According to RPBE//r²SCAN+rVV10, the reaction O(g) → O(surface) on 4H-SiC(11-20), clean before adsorbing 0.9 O nm⁻² (in-plane supercell area: 1.07 nm2) (remark: r2SCAN+rVV10 missed its lab check on metals; a rebuilt layer, which a real surface needn't reach; this coverage is unstable against its neighbours, or a lower structure was missed) has a ΔE<sub>r</sub> averaged over coverage from 0 to this value of -5.43 eV.
According to rev-vdW-DF2//r²SCAN+rVV10, the reaction Cl(g) → Cl(surface) on Cl-covered ZrN(100) at a coverage of 4.8 Cl atoms/nm², starting from the clean surface (in-plane supercell area: 0.84 nm2) (remark: not checked against measurements) has a ΔE<sub>r</sub> averaged over coverage from 0 to this value of -4.35 eV.
At the HSE06//r²SCAN+rVV10 level, the reaction HF(g) → HF(surface, split or whole) on α-Al<sub>2</sub>O<sub>3</sub>(1-102) (initially bare) at a coverage of 1.6 HF/nm² (in-plane supercell area: 1.22 nm2) (remark: not checked against measurements) shows a ΔE<sub>r</sub> averaged over coverage from 0 to this value of -2.03 eV and an avg. reaction energy, initial coverage 0.8 nm⁻², final coverage as stated of -2.07 eV.
At the r²SCAN+rVV10 level, the reaction HCl(g) → Cl(surface) + 1/2 H2(g) on initially bare InP(110), after adsorbing 1.4 Cl per nm² (1.47 nm² cell) (remark: this method missed its lab check on metals; a rebuilt layer, which a real surface needn't reach) shows a ΔE<sub>r</sub> averaged over coverage from 0 to this value of -0.83 eV.
At the RPBE//r²SCAN+rVV10 level, the reaction NH2(surface) + 1/2 Br2(g) → Br(surface) + 1/2 N2(g) + H2(g) on GaN(0001), with NH2 on three in four of the top Ga atoms and NH3 on the rest, after replacing 5.7 NH2 per nm² by Br (1.05 nm² cell) (remark: not checked against measurements; a rebuilt layer, which a real surface needn't reach; the polar slab has an unscreened field) shows a ΔE<sub>r</sub> averaged over coverage from 0 to this value of -0.58 eV.
According to r²SCAN+rVV10, the reaction 1/2 S2(g) → S(surface) on initially clean Ge(100)-p(2×2) with buckled dimers after adsorption of 12.5 S atoms per nm² (in-plane supercell area: 1.28 nm2) (remark: this method missed its lab check on metals; a rebuilt layer, which a real surface needn't reach) has a ΔE<sub>r</sub> averaged over coverage from 0 to this value of -1.55 eV and an avg. reaction energy, initial coverage 9.4 nm⁻², final coverage as stated of -1.11 eV.
At the r²SCAN+rVV10 level, the reaction H2S(g) → S(surface) + H2(g) on initially bare Al(100), after adsorbing 6.3 S per nm² (1.27 nm² cell) (remark: this method missed its lab check; a rebuilt layer, which a real surface needn't reach) shows a ΔE<sub>r</sub> averaged over coverage from 0 to this value of -1.88 eV.
At the rev-vdW-DF2//r²SCAN+rVV10 level, the reaction 1/2 Br2(g) → Br(surface) on Br-covered Rh(100) at a coverage of 10.5 Br atoms/nm², starting from the clean surface (in-plane supercell area: 1.15 nm2) (remark: r2SCAN+rVV10 missed its lab check; a rebuilt layer, which a real surface needn't reach; r2SCAN+rVV10's magnetism here may be an artefact) shows a ΔE<sub>r</sub> averaged over coverage from 0 to this value of -1.55 eV and an avg. reaction energy, initial coverage 7.0 nm⁻², final coverage as stated of -0.51 eV.
At the HSE06//r²SCAN+rVV10 level, the reaction H2O(g) → O(surface) + H2(g) on pristine p(2×2)-reconstructed Si<sub>0.5</sub>Ge<sub>0.5</sub>(100) slab with tilted dimers after O adsorption at 3.3 per nm² (in-plane supercell area: 1.23 nm2) (remark: r2SCAN+rVV10 missed its lab check on metals; a rebuilt layer, which a real surface needn't reach; one random arrangement of the alloy) shows a ΔE<sub>r</sub> averaged over coverage from 0 to this value of -1.19 eV.
At the r²SCAN+rVV10 level, the reaction O(surface) + 1/2 S2(g) → S(surface) + 1/2 O2(g) on initially bare monoclinic WO3(001), after replacing 0.9 O per nm² by S (1.08 nm² cell) (remark: not checked against measurements) shows a ΔE<sub>r</sub> averaged over coverage from 0 to this value of 1.78 eV.
According to RPBE//r²SCAN+rVV10, the reaction O(surface) + 2 HF(g) → 2 F(surface) + H2O(g) on fluorinated anatase TiO<sub>2</sub>(001) with 4.7 terminal F/nm², after 2:1 F-for-O substitution at 2.3 O/nm² (in-plane supercell area: 1.28 nm2) (remark: not checked against measurements; a rebuilt layer, which a real surface needn't reach) has a ΔE<sub>r</sub> averaged over coverage from 0 to this value of -0.76 eV and an avg. reaction energy, initial coverage 1.6 nm⁻², final coverage as stated of -0.72 eV.
At the r²SCAN+rVV10 level, the reaction 1/2 I2(g) → I(surface) on CoSi<sub>2</sub>(111) with Si–Co–Si trilayer termination and 0.9 I atoms nm⁻² adsorbed on the initially clean surface (in-plane supercell area: 1.10 nm2) (remark: not checked against measurements) shows a ΔE<sub>r</sub> averaged over coverage from 0 to this value of -1.66 eV.
At the HSE06//r²SCAN+rVV10 level, the reaction HF(g) → HF(surface, split or whole) on H-terminated Si(111) (one H per top Si atom) with 5.2 HF per nm² adsorbed (in-plane supercell area: 1.15 nm2) (remark: r2SCAN+rVV10 missed its lab check on metals; a rebuilt layer, which a real surface needn't reach) shows an avg. reaction energy, initial coverage 3.5 nm⁻², final coverage as stated of -0.89 eV.
According to RPA@PBEsol//r²SCAN+rVV10, the reaction HCl(g) → HCl(surface, split or whole) on amorphous HfO<sub>2</sub> surface with an initial OH density of 6.7 nm⁻², after uptake of 1.7 HCl nm⁻² (in-plane supercell area: 1.20 nm2) (remark: not checked against measurements; a rebuilt layer, which a real surface needn't reach; one patch of a glass that a learned potential made) has a ΔE<sub>r</sub> averaged over coverage from 0 to this value of -1.44 eV.
At the RPBE//r²SCAN+rVV10 level, the reaction H(g) → H(surface) on H-covered Au(100) at a coverage of 3.0 H atoms/nm², starting from the clean surface (in-plane supercell area: 1.34 nm2) (remark: r2SCAN+rVV10 missed its lab check) shows a ΔE<sub>r</sub> averaged over coverage from 0 to this value of -2.06 eV.
At the HSE06//r²SCAN+rVV10 level, the reaction O(surface) + F2(g) → 2 F(surface) + 1/2 O2(g) on clean hexagonal La<sub>2</sub>O<sub>3</sub>(0001) surface after substitution of 7.5 O nm⁻² by 2 F each (in-plane supercell area: 1.20 nm2) (remark: not checked against measurements; a rebuilt layer, which a real surface needn't reach) shows a ΔE<sub>r</sub> averaged over coverage from 0 to this value of -6.50 eV.